Computed values

Task: estimate the r2SCAN result for triclinic Cu₅Pd₄Si [P1̄, #2].
Answer: mean Bader charge on palladium atoms -0.41 e, mean Bader charge on copper atoms 0.17 e and mean Bader charge on silicon atoms 0.78 e

Q: What does r2SCAN give for tetragonal Sn₃InAu₄Sr₂ [P4̄m2, #115]?
A: The mean Bader charge on strontium atoms is 1.45 e, the mean Bader charge on gold atoms is -1.04 e, the mean Bader charge on indium atoms is 0.40 e and the mean Bader charge on tin atoms is 0.29 e.

Task: estimate the r2SCAN result for Zr3Ni5 [P4/mmm].
Answer: mean Bader charge on zirconium atoms 1.46 e and mean Bader charge on nickel atoms -0.88 e

Task: estimate the r2SCAN+rVV10 result for orthorhombic InAg₂Se₃ [Fdd2, #43].
Answer: mean Bader charge on silver atoms 0.35 e, mean Bader charge on indium atoms 1.12 e and mean Bader charge on selenium atoms -0.61 e

Q: What does r2SCAN give for orthorhombic IrFePb₂O₈ [Cmmm, #65]?
A: The mean Bader charge on lead atoms is 2.16 e, the mean Bader charge on iron atoms is 1.91 e, the mean Bader charge on iridium atoms is 2.11 e and the mean Bader charge on oxygen atoms is -1.04 e.

Q: What does r2SCAN give for tetragonal Ru₅VZr₂B₂ [P4/mbm, #127]?
A: The mean Bader charge on zirconium atoms is 1.70 e, the mean Bader charge on vanadium atoms is 1.11 e, the mean Bader charge on ruthenium atoms is -0.75 e and the mean Bader charge on boron atoms is -0.38 e.

Task: estimate the r2SCAN+U result for monoclinic MoScNa₂O₄ [P2/m, #10].
Answer: mean Bader charge on sodium atoms 0.87 e, mean Bader charge on scandium atoms 2.05 e, mean Bader charge on molybdenum atoms 1.86 e and mean Bader charge on oxygen atoms -1.41 e

Task: estimate the r2SCAN+rVV10 result for monoclinic AuAgBa₄ [C2/c, #15].
Answer: mean Bader charge on barium atoms 0.78 e, mean Bader charge on silver atoms -1.47 e and mean Bader charge on gold atoms -1.66 e

Task: estimate the r2SCAN+rVV10 result for rhombohedral Rb₂CsSbCl₆ [R3, #146].
Answer: mean Bader charge on cesium atoms 0.87 e, mean Bader charge on rubidium atoms 0.88 e, mean Bader charge on antimony atoms 1.72 e and mean Bader charge on chlorine atoms -0.72 e

Q: What does r2SCAN give for tetragonal IrZr₄ [I4/m, #87]?
A: The mean Bader charge on zirconium atoms is 0.58 e and the mean Bader charge on iridium atoms is -2.31 e.

Task: estimate the r2SCAN result for monoclinic Ga₂Au₄Cu₃ [C2/m, #12].
Answer: mean Bader charge on copper atoms 0.26 e, mean Bader charge on gold atoms -0.51 e and mean Bader charge on gallium atoms 0.63 e

Q: What does r2SCAN give for AcPdPtO6 [P-31c]?
A: The mean Bader charge on palladium atoms is 1.55 e, the mean Bader charge on platinum atoms is 1.80 e, the mean Bader charge on actinium atoms is 2.42 e and the mean Bader charge on oxygen atoms is -0.96 e.